Computed values

compound & case & method & surface-normal KE of Al (t = 4.78 fs) [eV] & surface-normal KE of Al (t = 9.96 fs) [eV] & surface-normal KE of Al (t = 14.83 fs) [eV] & surface-normal KE of Al (t = 21.13 fs) [eV] & surface-normal KE of Al (t = 26.78 fs) [eV] & surface-normal KE of Al (t = 34.02 fs) [eV] \\
\hline
AlN(0001) with 75% of a monolayer of F, counted per top Al atom & recoil ejection of Al from the surface, kick along the outward normal to the Al atom, which has 3 Al-N and 2 Al-F bonds to the surface and lies 1.69 Å below the highest atom, 1.00 nm² cell at 0 K, one trajectory after a recoil of 18.23 eV & r2SCAN molecular dynamics & 16.68 & 13.07 & 10.83 & 9.41 & 8.21 & 7.15 \\